Computed values

compound	space group	method	remark	alloy formation enthalpy from the Pm-3n parent compounds V3Te and V3Se [meV per atom]
cubic ordered V3Te0.5Se0.5	#200	HSEsol	doubtful: it includes the strain energy of another functional's geometry	25.46